## the gas-phase protolysis ZrCl3I + HI → ZrCl2I2 + HCl
ωB97M-V//ωB97X-D3(BJ) results
remark: this method missed its lab check on transition metals' reaction enthalpies
enthalpy of reaction at 298 K: 16.5 kJ/mol
Gibbs free energy change for the reaction at 100 °C and 1 bar: 17.4 kJ/mol
Gibbs free energy change for the reaction at 200 °C and 1 bar: 17.9 kJ/mol
Gibbs free energy change for the reaction at 300 °C and 1 bar: 18.5 kJ/mol
Gibbs free energy change for the reaction at 400 °C and 1 bar: 19.1 kJ/mol

## Al- and Ta-codoped o-HfO$_{2}$ (Pca2₁), Al at 6.25% and Ta at 6.25% of the cation sublattice, (001)-oriented film at -2% epitaxial strain, biaxial, one Hf$_{28}$Al$_{2}$Ta$_{2}$O$_{64}$ special quasirandom structure, uniform switching through the t-phase
HSE06 on r²SCAN+rVV10 geometries results
remark: not checked against measurements
polarization switching barrier: 69.3 meV per formula unit

## interstitial H near the interface of SiO2 on relaxed Si0.75Ge0.25(001), 5.8 Å into the amorphous SiO2 from interface 2, bonded to 1 O at charge +1, bonded to 1 Si at charge -1, Fermi level at the VBM of Si0.75Ge0.25, against H2 molecules
r²SCAN results
remark: one site in one model; its depth differs with its charge; not checked against measurements
defect formation energy E$_{f}$ for q = +1: 1.53 eV
defect formation energy E$_{f}$ for q = -1: 1.91 eV

## NiCl2(10-14) with one added NiCl2 unit, reaction NiBr* + Cl* → NiClBr(g) at the added Ni atom (originally bonded to 4 Cl), 1.44 nm² cell
rev-vdW-DF2//r²SCAN+rVV10 results
remark: not checked against measurements; its electronic state is in doubt
energy required for desorption of the etch product: 1.16 eV